Calculated properties

[PBEsol (partly with r2SCAN force constants) + T-matrix and Boltzmann transport] beta-silicon carbide, Ga_Si center, charge -1, no free-carrier scattering, 1e20 defects/cm³, 300 K, relaxation-time approximation (remark: the same calculation in r2SCAN missed its lab check on dopants that give free carriers; the defect's scattering is probably a little low; may not be converged in the phonon mesh): phonon frequency at 50% cumulative lattice thermal conductivity = 2.9 THz, cutoff phonon mean free path for 50% accumulation of κ_lat = 870 nm